Computed values

| compound | system | functional | length of lattice vector a [Å] | lattice constant c [Å] | mass per unit volume [g/cm³] | ⟨dNN⟩ [Å] | minimum distance from Ag to its nearest neighbors [Å] | d_max from Ag to its first coordination shell [Å] | measured |
|---|---|---|---|---|---|---|---|---|---|
| chalcopyrite AgInTe₂ | +2.25% axial strain in the [110] direction | HSE | 6.608 | 12.63 | 5.756 | 2.813 | 2.817 | 2.830 | unstrained AgInTe2 (chalcopyrite, I-42d): a = 6.42, c = 12.59 Å (298 K), density = 6.12 g/cm³ (X-ray) |